crystal; system; method; remark; isotropic ⁶⁹Ga hyperfine coupling a [MHz]; axial ⁶⁹Ga hyperfine coupling b (A∥ = a + 2b) [MHz]
gallium nitride; Li(Ga)-F(i) pair, charge -2, spin 1/2, about Cs symmetry, nucleus: Ga with 4 N at 1.95 to 1.97 Å, 2.66 Å from the atom with the most spin; HSE06; the isotropic part lacks core polarization; -31.6; 0.87
gallium arsenide; B(Ga)-Ga(As) pair, charge -1, spin 1/2, about Cs symmetry, nucleus: Ga with 1 Ga at 2.43 Å and 3 As at 2.48 to 2.50 Å, 2.43 Å from the atom with the most spin; HSE06; "rough, as it's sensitive to the k-mesh; the isotropic part lacks core polarization"; -62.5; 0.35